{"formula": "triclinic V₂NiO₆", "xc": "r2SCAN+U", "shear modulus [GPa]": 61, "Young's modulus (Y) [GPa]": 154}
{"formula": "Sn₄TlS₈", "sg": "No. 12", "xc": "r2SCAN+rVV10", "shear modulus [GPa]": 13, "Young's modulus (Y) [GPa]": 34}
{"formula": "InAsTe3", "sg": "P21/c", "xc": "r2SCAN+rVV10", "shear modulus [GPa]": 7, "Young's modulus (Y) [GPa]": 20}
{"formula": "Al₄SiO₈", "sg": "No. 12", "xc": "r2SCAN meta-GGA", "shear modulus [GPa]": 119, "Young's modulus (Y) [GPa]": 300}
{"formula": "ZnCo7B16O32", "sg": "C2", "xc": "r2SCAN+U", "shear modulus [GPa]": 99, "Young's modulus (Y) [GPa]": 254}
{"formula": "Y₂Ce₂O₇", "sg": "No. 227", "xc": "r2SCAN meta-GGA", "shear modulus [GPa]": 65, "Young's modulus (Y) [GPa]": 170}
{"formula": "Bi₃Sr₅O", "sg": "No. 140", "xc": "r2SCAN meta-GGA", "shear modulus [GPa]": 24, "Young's modulus (Y) [GPa]": 59}
{"formula": "ordered Mg₀.₇₅Cd₀.₂₅O", "sg": "No. 215", "xc": "r2SCAN+rVV10", "shear modulus [GPa]": 39, "Young's modulus (Y) [GPa]": 105}
{"formula": "MnNa₂GeO₄", "sg": "No. 7", "xc": "r2SCAN+U", "shear modulus [GPa]": 26, "Young's modulus (Y) [GPa]": 70}
{"formula": "ScCuBaTe₃", "sg": "No. 63", "case": "no spin", "xc": "r2SCAN meta-GGA", "shear modulus [GPa]": 23.2, "Young's modulus (Y) [GPa]": 58.5}
{"formula": "Zr15GeO32", "sg": "P1", "xc": "r2SCAN meta-GGA", "shear modulus [GPa]": 85, "Young's modulus (Y) [GPa]": 222}
{"formula": "ZrF₄", "sg": "No. 14", "xc": "r2SCAN meta-GGA", "shear modulus [GPa]": 42, "Young's modulus (Y) [GPa]": 112}